Calculated properties

r²SCAN+rVV10 run on Sn3Hf5 (space group P63/mcm, no. 193) finished: mass density = 12.01 g/cm3, E_hull (compound itself excluded from the hull) = -25 meV atom⁻¹, cohesive energy E_c = 5.95 eV atom⁻¹, D(E_F) = 0.45 per eV per atom